Computed values

With r2SCAN+rVV10, we obtain for MeSO3H adsorbed on Si(100)-(2×1), with one H on each dimer atom (not dissociated, surface concentration 0.85E14 cm-2) a shortest nonbonded distance from adsorbate H to surface H of 1.67 Å, a largest change in S-O bond length on adsorption of 0.014 Å and a largest change in O-H bond length on adsorption of 0.012 Å.